NiAs-type PtSn [P63/mmc], (10-10) surface, 14.3 Å film | WC (remark: doubtful: it includes the strain energy of another functional's geometry) | surface energy: 1.1 J/m2
monoclinic HfSiO4 [No. 14], (001) facet, 7.5 Å film | DFT (PBEsol) (remark: doubtful: it includes the strain energy of another functional's geometry) | surface energy: 1.3 J/m2
tetragonal LaRu2Si2 [No. 139], (101) facet, 11.7 Å film | SevenNet-l3i5 (machine-learned potential) | surface energy: 1.9 J/m2
orthorhombic MgZnO2 [No. 31], (100) facet, 8.3 Å film | PET-OMAD-S (machine-learned potential) | surface energy: 1.2 J/m2
rhombohedral CsLaNF [No. 160], (11-20) facet, 7.7 Å film | RPBE | surface energy: 0.5 J/m2
PbSn2SSe2 [P-3m1], (10-10) surface, 10.9 Å film | DFT (PBE) | surface energy: 0.4 J/m2
tetragonal Hf2ZrCN2 [No. 139], (001) facet, 20.8 Å film | DFT (PBE) | surface energy: 1.3 J/m2
ScInAlN3 [P3m1], (11-20) surface, 9.4 Å film | DFT (PBE) (remark: doubtful: it includes the strain energy of another functional's geometry) | surface energy: 2.0 J/m2